Calculated properties

B1 magnesium monoxide, vacancy–vacancy complex (V_{Mg}–V_{Mg}), charge -2, spin 1, about D2h symmetry, nucleus: Mg with 6 O at 2.01 to 2.16 Å, 2.04 Å from the atom with the most spin, mean of 4 alike by hybrid DFT (HSE06) (remark: the isotropic part lacks core polarization) → principal ²⁵Mg hyperfine value (smallest in size) 0.81 MHz, principal ²⁵Mg hyperfine value (middle in size) 1.93 MHz, principal ²⁵Mg hyperfine value (largest in size) 1.94 MHz